HSE06 run on alpha-Al2O3 (R-3c, no. 167), Os_Al defect, charge-state-specific ground-state geometry (remark: not checked against measurements) finished: relaxation volume of the defect with charge +1, electron chemical potential at the VBM = 7.2 Å3, V_rel (q = +1, EF = CBM) = 15.4 Å3
HSE06 run on ordered Hf0.5Zr0.5O2 (Pc, no. 7), Ta_Hf-V_O complex, atomically ordered alloy, global-minimum geometry for each charge state q (remark: not checked against measurements) finished: relaxation volume of the defect with charge +3, electron chemical potential at the VBM = 0.1 Å3, V_rel (q = +3, EF = CBM) = 5.4 Å3, dE_f/dε_∥ ((001) biaxial strain, tension positive, charge state +3, EF = E_VBM) = -77 meV/%, strain derivative of the defect formation energy under uniaxial tension along [100], charge state +3, Fermi level at the VBM = -73 meV/%